Computed values

Al4Pt4Si3 in P-43m / r2SCAN, for the best-conducting or the mean polarisation (remark: above a zero of ε1 at 3.21 eV that is too damped to count) / first plasmon energy Ep (best-conducting or mean polarisation) 18.21 eV
ClHHf in R-3m / r2SCAN+rVV10, for the best-conducting or the mean polarisation (remark: above a zero of ε1 at 2.09 eV that is too damped to count) / first plasmon energy Ep (best-conducting or mean polarisation) 4.59 eV
Cd5MgZn2 in Amm2 / r2SCAN, for the best-conducting or the mean polarisation / first plasmon energy Ep (best-conducting or mean polarisation) 8.81 eV
In2LiPt in Fm-3m / r2SCAN, for the best-conducting or the mean polarisation (remark: above a zero of ε1 at 1.92 eV that is too damped to count) / first plasmon energy Ep (best-conducting or mean polarisation) 12.35 eV
HfMoP in P-62m / r2SCAN, for the best-conducting or the mean polarisation / first plasmon energy Ep (best-conducting or mean polarisation) 21.85 eV
LuNiP in P-6m2, wavelength: 633, thickness: 10 / PBE, for the best-conducting or the mean polarisation / first plasmon energy Ep (best-conducting or mean polarisation) 16.65 eV
BiLu2O4Th in P4/mmm / r2SCAN+rVV10, for the best-conducting or the mean polarisation / first plasmon energy Ep (best-conducting or mean polarisation) 2.07 eV
HfTe3 in P21/m, wavelength: 633, thickness: 10 / r2SCAN, for the best-conducting or the mean polarisation / first plasmon energy Ep (best-conducting or mean polarisation) 17.71 eV